DFT results

* Gd2Ir5SnB2 (P4/mbm): DFT (r2SCAN) site magnetic moment (max.) 6.99 μ_B, saturation magnetisation μ_0M_s 1.08 T, absolute value of the spin polarization at EF 0.0 %, energy gain of the FM state over the most stable alternative spin configuration 5 meV per magnetic atom
* MnVF6 (R-3): DFT (PBE) site magnetic moment (max.) 3.99 μ_B, saturation magnetisation μ_0M_s 0.00 T, energy gain of the FM state over the most stable alternative spin configuration -16 meV per magnetic atom